At the DFT (r2SCAN) level, an O atom (bonded to 1 In, 1 Ga and 2 Zn; 3.64 Å from the defect) at interstitial H (charge -1; as a hydroxyl; nearest metals Ga at 2.4 Å, In at 2.6 Å, In at 2.6 Å, Zn at 3.0 Å and Ga at 3.2 Å) in a-InGaZnO4 model prepared by cooling at 270 K/ps (remark: such values missed their lab check; a learned potential made the glass; it may ionize in a larger cell; metals trap two of the electrons, and in HSE06 such forms are almost never as stable as charge +1; includes a lasting rearrangement of the glass) shows a quadrupole coupling C_Q of ¹⁷O of 3.61 MHz and a field-gradient asymmetry η of 0.61.